Rb$_{2}$Cs$_{2}$TeSe in Imma
functional: MACE-MPA-0 (machine-learned potential)
formation energy: -1.06 eV/atom

C$_{10}$H$_{10}$Cl$_{4}$N$_{2}$Pt in C2/m, at 2 GPa
functional: HSE06+D3(BJ)
remark: without LO-TO splitting
highest-frequency Γ mode without LO–TO splitting: 3296 cm-1

Ag2Bi2O2SSe in P4mm
functional: GW (G0W0 from r2SCAN)
theoretical electronic band gap: 1.05 eV

In$_{4}$Pt$_{3}$Pd in Im-3m, +0.75% uniaxial strain along [110]
functional: HSE
DOS near E$_{F}$ (about ±0.2 eV): 0.289 states/eV per atom
strain energy: -0.711 meV atom⁻¹
σ$_{uniaxial}$ (tensile > 0): -0.278 GPa

AgEuSeF in P4/nmm
functional: r²SCAN
remark: doubtful: the average over energy may be far from the value at the Fermi level itself, and can even change the other way
DOS near E$_{F}$ (about ±0.2 eV): 2.018 states/eV per atom

Cu$_{2}$Ni$_{5}$Mn in I4/mmm, at 8 GPa
functional: r²SCAN
DOS near E$_{F}$ (about ±0.2 eV): 0.522 states/eV per atom
DOS spin polarization near E$_{F}$: -45.70 %
maximum local spin moment: 3.445 μ_B

SnVPt2Se8 in P2/m
functional: DFT-LDA
DOS near E$_{F}$ (about ±0.4 eV): 0.402 states/eV per atom
DOS spin polarization near E$_{F}$: 38.90 %
maximum local spin moment: 1.279 μ_B

BeZn2Se2Te in P3m1
functional: HSE
formation energy: -0.73 eV/atom

AlCr$_{2}$ZrC$_{2}$ in P6$_{3}$/mmc
functional: r²SCAN
net magnetic moment μ: 0.65 Bohr magnetons per atom

ZrCuP$_{2}$ in P4/nmm
functional: MS-B86bl
cell volume per atom: 15.0 Å³/atom

Zn2SnGeAs4 in Ama2
functional: HSE
remark: doubtful: it includes the strain energy of another functional's geometry
formation energy: -0.21 eV/atom

PtZr$_{3}$Hf$_{3}$Sb$_{2}$ in P-62m
functional: HSE
remark: doubtful: it includes the strain energy of another functional's geometry
formation energy: -0.84 eV/atom

BC$_{2}$V$_{6}$ in R-3, -0.5% biaxial strain in the (0001) plane
functional: GGA-PBEsol
cell volume per atom: 10.8 Å³/atom

SnPb$_{3}$MgSe$_{5}$ in R3m
functional: r²SCAN
conduction-band effective mass: 0.24 m_0

monoclinic Te2SbAsCl2 in Cm, No. 8, on the lattice of Te2BiAsCl2
functional: r2SCAN+D3(BJ)
avg. NN distance r$_{NN}$: 2.705 Å
average Sb-site bond length (6 nearest neighbors): 2.903 Å

SnRb$_{2}$H$_{5}$F in I4mm, +2.25% uniaxial strain along [100]
functional: HSE
strong-absorption edge at α = 10 × 10⁴ cm⁻¹: 5.570 eV
589 nm reflectivity: 6.091 %
real part of the complex refractive index at 589 nm: 1.655
imaginary refractive index (589 nm): 0.000
real part of the complex refractive index at 193 nm: 2.116
imaginary refractive index (193 nm): 0.429